Formula & Symmetry & System & Method & Result \\
\hline
titanium mononitride (TiN) & Fm-3m & close-packed step with a square microfacet (A-step) on the Ti termination of the (111) surface, unreconstructed, one layer high, from the vicinal (113) surface with terraces 4.3 Å wide, second lowest-energy edge termination in PBEsol at midway chemical potentials, whose least coordinated atom is Ti with 3 neighbours, with 0.33 more N atoms per period than the crystal and its terraces would have, for the Ti atom with 5 neighbours within 2.53 Å & PBEsol & outward displacement from the bulk site (normal to the vicinal surface) -0.03 Å; mean change in its bond lengths from the bulk -0.3 %; centre of its occupied d states (relative to the Fermi level) -3.12 eV \\
cobalt monoaluminide (CoAl) & Pm-3m & (111) surface plane, 16.3 Å slab, relaxed in the 1×1 cell, cut between atomic planes 0.81 Å apart, with Al outermost on one side and Co on the other, on the side cut with Co outermost, for the Al atom 0.64 Å below the outermost atom & r2SCAN & outward displacement from the bulk site 0.02 Å; lateral displacement from the bulk site 0.00 Å; Bader charge 1.68 e; shortest Al-Co distance 2.389 Å \\
HfS2 & P-3m1 & (0001) surface, 1T polytype, 17.6 Å slab, relaxed in the 1×1 cell, cut between atomic planes 3.00 Å apart, with S outermost on both sides, for the Hf atom 1.44 Å below the outermost atom & r²SCAN+rVV10 & outward displacement from the bulk site 0.00 Å; lateral displacement from the bulk site 0.00 Å; Bader charge 2.18 e; shortest Hf-S distance 2.54 Å \\